First-principles data

Task: estimate the r2SCAN meta-GGA result for Cu(Si) Σ11 (332)/[1$\bar{1}$0] symmetric tilt grain boundary, fcc Cu host with Si at the boundary (solute concentration at the boundary of 1 atom/1.20 nm²) (remark: this method missed its lab check).
Answer: segregation energy from a substitutional site in bulk Cu (negative if bound) (most stable site) -0.21 eV